DFT results

According to r2SCAN+rVV10, SrZnIn2Sn (space group I4mm) has a net magnetization of 0.00 μB per atom.

At the r2SCAN level, HfSe (space group Fm-3m) shows a calculated bandgap of 0.00 eV.

According to r2SCAN, the (10-10) face of hexagonal Mn5Si3 has a surface energy of 2.07 J/m^2.

According to r2SCAN, against HSE06's band edges, sulfur at an interstitial site in ZrBi2O5 (space group Pnma) has a donor ionisation energy (E_C − E_D) of 1.17 eV, an acceptor level above the VBM of 1.69 eV and an ionisation energy of the defect's deepest level with respect to the closer band edge of 1.17 eV.

According to HSE06, Sn4(CO3)I6·H2O (space group P2_1/m) has a calculated bandgap of 2.69 eV.

At the r2SCAN level, the (110) face of iron monoaluminide (FeAl) (space group P4/mmm) (remark: on (110), next to Al and Fe) shows a DFT-r2SCAN energy of side-by-side CH4 dissociation products of 0.18 eV.

According to r2SCAN+rVV10, aluminum telluride (Al2Te3) (space group Cc) has a shear modulus of elasticity of 19 GPa and a Young's modulus of elasticity of 48 GPa.

According to DD-r2SCANH with spin-orbit coupling, W2NaK3O8 (space group C2/c) has a calculated bandgap of 8.77 eV.

At the r2SCAN level, brannerite-type ZnV2O6 (space group C2/m) shows an E_f of -2.34 eV/atom.

According to r2SCAN+rVV10, In6ZrCe (space group P4/mmm) has an E_f of -0.45 eV/atom.

According to HSE06, RhLuO3 (space group Pnma) has a calculated bandgap of 2.78 eV. In experiments on it, the band gap is 2.2 eV (perovskite, approximate value).

According to r2SCAN, the (103) surface of Rh2CdSi (space group P4/mmm) has a surface energy of 1.59 J/m^2.

According to PBEsol, V7Cr (space group I4/mmm) has a bulk modulus of 206 GPa.

At the r2SCAN level, InCu3O6 (space group R-3) shows a V/N of 11.1 A^3/atom.

According to r2SCAN, germanium monoxide (GeO) (space group P2_12_12_1) has a crystallographic density D_x of 4.77 g/cc, an E_compound − E_competing phases of 190 meV atom⁻¹ and a cohesive energy (E_coh) of 4.53 eV/atom.

At the a learned potential (on structures that it relaxed and DFT didn't) level, Co6Fe (space group C2/m) (ion: Co, by: vacancy, directions: 1) shows a Co vacancy migration barrier along the lowest-energy path (machine-learning potential) of 0.32 eV.

According to r2SCAN+U, double perovskite barium manganese tungstate (gap: HSE06, wavelength: 589, thickness: 500) has a calculated Kane energy at the minimum direct band gap of 0.00 eV.

According to HSE06, ordered Mg0.25Cd0.75Te (space group Amm2) has a calculated lowest direct bandgap of 1.91 eV.

At the r2SCAN level, the (123) surface of Rh5Ga6 (space group Immm) shows a surface energy of 1.36 J/m^2.

At the r2SCAN level, the (100) face of Sc16Mg7SbO32 (space group P-43m) shows a surface energy of 0.88 J/m^2.

At the the study of a defect (r2SCAN+rVV10, against HSE06's band edges) level, copper at an interstitial site in SnZrO3 (space group R-3) shows a defect formation energy at mid-gap under the most favorable growth conditions of 1.49 eV and a ΔE_f of the interstitial (E_F at mid-gap, μ of the pure element) of 1.46 eV.

According to r2SCAN+rVV10, Y3LiTe4 (space group I4/mmm) has a shear modulus of elasticity of 32 GPa and a Young's modulus of elasticity of 82 GPa.

At the r2SCAN+rVV10 level, Mo5Sb4 (space group I4/m) shows a degree of elongation of the equilibrium particle shape of 1.67, a flatness of the equilibrium crystal habit of 1, a Wulff area fraction of the main facet family of 56 %, a weighted surface energy of the Wulff shape of 1.076 J/m^2, an energy of formation for a particle 5 nanometres in size of 0.222 eV/atom and an ECS sphericity of 0.89.

At the r2SCAN level, BaErCuS3 (space group Cmcm) shows a V/N of 22.8 A^3/atom.